First-principles data

According to binary-encounter-Bethe (BEB) theory on Hartree-Fock orbitals with an ωB97M-V threshold, gaseous RhBr3 (name: rhodium tribromide) (remark: not checked against measurements; a ground state's spin is unsure) has a total ionisation cross section σ_ion for 10 eV electrons of 0.109 Å², a total ionisation cross section σ_ion for 12 eV electrons of 0.954 Å² and a total ionisation cross section σ_ion for 15 eV electrons of 3.44 Å².
At the HISS level, substitutional nitrogen (N_O) near the interface in an amorphous Al2O3-on-InGaZnO4 stack, both layers amorphous (in the amorphous InGaZnO4, 6.5 Å away from interface 1) (remark: one site in one model; one charge is only metastable; the glass itself may hold the carrier; includes a wider rearrangement of the stack; an unsure charge correction; its depth differs with its charge; the same calculation in HSE06 missed its lab check) shows a thermodynamic transition level ε(+5/+4) relative to the valence band maximum of amorphous InGaZnO4 of 4.21 eV.
According to LAK with a full core hole on r2SCAN geometries, an O atom (neighbours Zn at 1.94 Å (which has 4 O), Ga at 1.99 Å (5 O), Zn at 2.16 Å (5 O), In at 2.27 Å (6 O)) in a-In–Ga–Zn–O with cation ratio In:Ga:Zn = 2:1:3 (no defects, quench #6, broadening = 1 eV, energy calibrated to expt. ZnO peak) (remark: such values missed their lab check; a learned potential made the glass) has a rising-edge energy at 0.25 Mb in the O K-edge absorption spectrum of 531.97 eV, a centre of gravity of the oxygen K-edge X-ray absorption spectrum over 528–548 eV of 538.42 eV, an energy position of peak 1 of 2 in the O K-edge X-ray absorption near-edge structure of 533.8 eV and an energy of the 2nd of 2 peaks in the O K-edge XANES of 538.6 eV.
According to r2SCAN+rVV10, the band of the bend of OH bonded to Ga and In (one mode per cell) at the reacting site after the step O-HfCl3* + H2O → O-HfCl2(OH)* + HCl (earlier: HfCl4 binds at O-H and loses Cl as HCl) on amorphous InGaZnO4 with 6.9 OH per nm² (1.2 nm² cell) (remark: one small patch, and a learned potential made the glass; other bonds also changed, which the equation doesn't show; the product may have lower forms) has a contribution of the assigned motion to the band of 74 %.
At the HSE06 on r2SCAN geometries level, an O atom (bonded to 3 In; to 4 In without the defect; 3.31 Å from the defect) at an O vacancy with one H 2.7 Å away (charge -1; as H on metal; the missing O was bonded to 4 In; the metals nearest to the vacant site are In at 1.9 Å, In at 2.3 Å, In at 2.6 Å, In at 2.7 Å and In at 2.8 Å) in amorphous In-Ga-Zn oxide (In:Ga:Zn = 3:1:1) (remark: such values missed their lab check; a learned potential made the glass; it may ionize in a larger cell; metals trap two of the electrons, and in HSE06 such forms are almost never as stable as charge +1) shows an oxygen-17 quadrupolar coupling C_Q of 4.34 MHz.
At the PW6B95-D3(BJ)//ωB97X-D3(BJ) level, the gas-phase reaction Ru(EtCp)(dmpd) + SiH(NH2)3 → RuH(EtCp) + Si(NH2)3(CH(C(CH2)(CH3))2) (second reactant: a molecular model of a hydride on nitride; surface modeled: silicon nitride; dmpd: 2,4-dimethylpentadienyl) (remark: not checked against measurements; DFT didn't confirm the whole path; the saddle lies below the separated products; part of the path wasn't followed, so the barrier may be higher) shows a relative enthalpy ΔH of the singlet TS at 298 K (separated reactants as zero) of 125.0 kJ mol⁻¹.
According to r2SCAN ΔSCF, a Ga atom (neighbours O at 1.92, 1.95, 1.99 and 2.00 Å; H at 1.63 Å; nearest metal In at 3.23 Å; 1.63 Å from the defect) at interstitial H (charge -1; as H on metal; nearest metals Ga at 1.6 Å, In at 2.9 Å, In at 3.1 Å, Zn at 3.2 Å and In at 3.3 Å) in a-In–Ga–Zn–O with cation ratio In:Ga:Zn = 10:1:1 (remark: not checked against measurements; a learned potential made the glass; the structure isn't a minimum in HSE06; usually not the lowest form at this charge; without the cell's charged background, about 0.2 eV higher per unit of positive charge) has an EB(Ga 2p) − ⟨EB(Ga 2p, defect-free film)⟩ of -0.21 eV.
At the DFT-PBEsol level, Mg at the Σ19 (116)[1-10] symmetric tilt grain boundary in bcc Mo (1.63 solute atoms per nm²) (remark: the same calculation in r2SCAN missed its lab check) shows an E_seg at the most stable site (reference: most stable site in bulk Mo, negative = bound) of -0.96 eV.
At the collision-limit rate theory on PW6B95-D3(BJ)//ωB97X-D3(BJ) level, the gas-phase protolysis Ir(acac)(CO)2 + CH3CH(CH3)OH → Ir(CH3CH(CH3)O)(CO)2 + Hacac (Hacac: acetylacetone (enol), acac: acetylacetonate) (remark: the same calculation in ωB97M-V missed its lab check on rates; no saddle was found, and the real rate may be far lower) shows a common logarithm of an upper bound on the second-order rate coefficient in cm³ molecule⁻¹ s⁻¹ at 100 °C in the infinite-pressure limit of -27.0, a common logarithm of an upper bound on the second-order rate coefficient in cm³ molecule⁻¹ s⁻¹ at 200 °C in the infinite-pressure limit of -22.9, a common logarithm of an upper bound on the second-order rate coefficient in cm³ molecule⁻¹ s⁻¹ at 300 °C in the infinite-pressure limit of -20.3 and a common logarithm of an upper bound on the second-order rate coefficient in cm³ molecule⁻¹ s⁻¹ at 400 °C in the infinite-pressure limit of -18.5.
According to DFT (LDA), wurtzite AlN with Mg on 8.33% of the cation sites and Hf on 8.33% of the cation sites ((0001) film at -2% biaxial strain, one quasi-random Al40Mg4Hf4N48 cell, uniform polarization reversal through the layered hexagonal structure) (remark: the same calculation in r2SCAN+rVV10 missed its lab check; real films switch at far lower fields) has a forward-switching intrinsic Ec, from the steepest gradient of the energy–polarization path of 37.1 MV/cm and an intrinsic coercive field from max. dE/dP along the path, backward switching of 36.2 MV/cm.
At the ωB97X-D3(BJ) level, the YCl3 + CH3 → YCl2 + CH3Cl TS (abstraction, gas phase) (doublet-state reaction) shows a d(Y–Cl) of the breaking bond of 2.55 Å, a Mayer bond order for the Y-Cl bond being cleaved of 0.76, a r_C–Cl (forming bond) of 1.95 Å and a Mayer bond order of the incipient C···Cl bond of 0.65.
According to RPBE//r2SCAN+rVV10, the reaction O-H* + O-Zr(OH)3* → (O)2Zr(OH)2* + H2O (condensation; following O-H* + ZrCl4 → O-ZrCl3* + HCl and then O-ZrCl3* + H2O → O-ZrCl2(OH)* + HCl and then O-ZrCl2(OH)* + H2O → O-ZrCl(OH)2* + HCl and then O-ZrCl(OH)2* + H2O → O-Zr(OH)3* + HCl; the grafted Zr is bonded to two O and one OH of the surface) on hydroxylated monoclinic HfO2(-111) with 2.3 terminal and 2.3 bridging OH/nm² (1.31 nm² supercell) (remark: not checked against measurements) has an activation energy of 0.99 eV, a reverse barrier from the adsorbed products of 0.12 eV and an overall energy barrier including desorption (largest rise from any state to a later one) of 1.68 eV.
At the DFT-HSE06 level, a C vacancy near the interface of Al2O3 on 4H-SiC(0001) (1.4 Å into the 4H-SiC from interface 1, the Si face, (0001), of 4H-SiC against Al2O3, at a site bonded to 4 Si) (remark: one site in one model; the defect moves or rebonds away from this site) shows an integrated spin density in charge state +2 of 0.00 Bohr magnetons and a minimum silicon–silicon separation across the vacancy in the +2 charge state of 3.12 Å.
According to harmonic transition-state theory on RPBE//rev-vdW-DF2, the reaction CF2CCHC(CF2)OH* → CF2CCHC(CF2)O* + H* on Al-terminated θ-CuAl2(001) (remark: the surface itself rearranges) has a log10 of the forward rate coefficient in s⁻¹ at 200 °C of 5.8, a log10 of the forward rate coefficient in s⁻¹ at 300 °C of 7.1, a log10 of the forward rate coefficient in s⁻¹ at 400 °C of 8.0 and a log10 of the reverse rate constant in s⁻¹ at 300 °C, per site at unit coverages of -0.6.
According to LC-ωPBE-D3(BJ)/SMD//B3LYP-D4, HO2⁻ cleavage of the Si–N bond in Si(OH)3–NHSi(OH)3 (Si3N4 cluster model) in aqueous solution, without O–O bond scission (3 additional explicit H₂O, etchant at 1 mol L⁻¹, associative reaction path) (remark: this method missed its lab check; the change with temperature is unreliable; ωB97M-V's Si-N barriers are far below those from measured etch rates) has a base-10 logarithm of the per-bond Eyring rate in s⁻¹ at 80 °C and an etchant concentration of 1 mol L⁻¹ of 6.1.
At the DD-RSH-CAM level, Al in an interstitial position in sphalerite (ZnS) (remark: the guest may have taken a host atom's site; this charge state isn't settled) shows a d_min(Al–S), q = +3 of 2.21 Å and a d_min(Al–S), q = +1 of 2.35 Å.
At the harmonic transition-state theory on rev-vdW-DF2 level, the reaction HCOOH* → CHOH* + O* on Rh(111) precovered with 1.9 (Cp) per nm² (1.57 nm² cell) (remark: this method missed its lab check on clean surfaces' barriers; any barrier to entering the layer is left out) shows a decadic logarithm of the reactive sticking coefficient at 300 °C in the absence of blocking by the layer of -6.4.
At the HSE06 ΔSCF on r2SCAN geometries level, an O atom (neighbours Ga at 1.84 Å (which has 4 O), Ga at 1.89 Å (3 O), In at 2.48 Å (6 O); 2.78 Å from the defect) at interstitial H (charge -1; as H on metal; nearest metals Ga at 1.6 Å, Ga at 2.9 Å, In at 3.4 Å, In at 3.4 Å and Ga at 3.5 Å) in indium gallium oxide (amorphous, 1 In per 5 Ga) (remark: not checked against measurements; a learned potential made the glass; usually not the lowest form at this charge; without the cell's charged background, about 0.2 eV higher per unit of positive charge) shows an EB(O 1s) − ⟨EB(O 1s, defect-free film)⟩ of -0.26 eV.
According to RPBE, a Mn-vacancy complex in Ag (minimum-energy geometry along the jump path) (remark: a rival form or path lies close; the same calculation in PBEsol missed its lab check) has a relaxation volume of -7.2 Å^3.
At the r2SCAN+rVV10 level, the etch step *Al + *OH + HCl(g) → *Al-Cl + H2O(g) (HCl turning OH into H2O) on hydroxylated α-Al2O3(0001), with 5.1 terminal OH and 5.1 bridging OH per nm² (1.37 nm² cell) shows an outward surface dipole change per cell from before to after the step, with any gas-phase product removed of -0.18 e Å.
According to binary-encounter-Bethe (BEB) theory on G0W0 levels//ωB97X-D3(BJ), gaseous SiMeBr2 (name: dibromo(methyl)silicon) (remark: this method missed its lab check) has a peak electron-impact total ionization cross section (TICS) of 15.2 Å².
At the RPBE//rev-vdW-DF2 level, the dissociation of adsorbed SiH2Cl2 into adsorbed SiHCl2 and H on the I-covered, Si-terminated NbSi2(10-12) surface (5.2 I nm⁻²) (supercell area of 1.53 nm²) (remark: the surface itself rearranges; the layer rearranges into a higher form than its reference, and a lower one may exist; the barrier may be far too high, as the top wasn't joined to the reactant; no saddle, as the path falls straight to the products; the reactant is unbound in this method, so this means little) shows an activation energy along the proposed path, from the adsorbed reactant of 0.72 eV.
According to r2SCAN+rVV10//rev-vdW-DF2, CHCNH adsorbed on Al/Cu-terminated η2-CuAl(001) (axes b < c < a) (remark: the same calculation in rev-vdW-DF2 missed its lab check) has a formation energy E_f with respect to gaseous CH4, NH3 and H2 of 3.15 eV.
At the DFT-HSE06 level, a pair made of a substitutional Al atom and C in an interstitial position in Si (N↑ − N↓ equivalent to 0 μB at q = +1 and 1 μB at q = 0, higher-lying local minimum at q = 0) (remark: it has rearranged away from the named sites; the same atoms are lower as another defect; such barriers missed their lab check, and real ones can be far lower) shows an electron capture barrier from Marcus theory (initial charge state +1) of 1.33 eV and a Marcus activation energy for hole capture by the defect in charge state 0 of 1.38 eV.